HSEsol gives alpha-strontium cyanamide a calculated smallest direct gap of 5.45 eV, a calculated E_gap with SO coupling of 4.77 eV, a density ρ of 3.26 g/cm³ and a decomposition energy ΔEd (compound minus competing phases) of -367 meV per atom.
r2SCAN+rVV10 gives GaIrSe3 in R3m a density ρ of 7.56 g/cm³, a decomposition energy ΔEd (compound minus competing phases) of 35 meV per atom and an energy of cohesion of 4.25 eV per atom.
hybrid DFT (HSE06) predicts that Nd6O12W in R-3 (remark: 4f levels left out) has a calculated smallest direct gap of 4.46 eV.
r2SCAN, without spin-orbit coupling, over all directions predicts that AlO6SbSr2 in Fm-3m has a conduction-band effective mass of 0.34 m_0.